Nb4GaC2 (Cmcm), dilute W solute
functional: DFT (r2SCAN)
W solution energy E_sol: 0.51 eV
tungsten solution energy E_sol at saturation: 0.51 eV
lattice volume change per dissolved tungsten atom: -2.2 Å3

Hf5ZrN6 (C2/m), dilute W solute
functional: DFT (r2SCAN)
W solution energy E_sol: 1.61 eV
tungsten solution energy E_sol at saturation: 1.61 eV
lattice volume change per dissolved tungsten atom: -3.8 Å3

HfTa5C6 (C2/m), dilute W solute
functional: DFT (r2SCAN)
W solution energy E_sol: 0.47 eV
tungsten solution energy E_sol at saturation: 0.83 eV
lattice volume change per dissolved tungsten atom: -1.6 Å3